r2SCAN gives Cs1 N12 Na3 in #12 a density of 2.32 g/cm³, an energy above competing phases of 42 meV/atom and a cohesive energy of 3.94 eV/atom.
r2SCAN+U gives Mn1 O11 P3 Sr2 in #14 a capacity on filling it with Li of 53 mAh/g and a mean voltage of filling it with Li of 3.07 V.